DFT results

Within r²SCAN ΔSCF, the nitrogen–vacancy complex (N_As–V_As) in zincblende gallium arsenide (charge +3, atom: As with 4 Ga at 2.45 to 2.51 Å, 3.9 Å from the defect) (remark: such values missed their lab check; one k-point can split like atoms by about 0.3 eV) is found to have a core-level As 3d binding-energy shift (relative to the perfect crystal) of 0.78 eV, an initial-state part of the As 3d shift (relative to the perfect crystal) of 0.82 eV and a final-state (screening) part of the As 3d shift (relative to the perfect crystal) of -0.04 eV.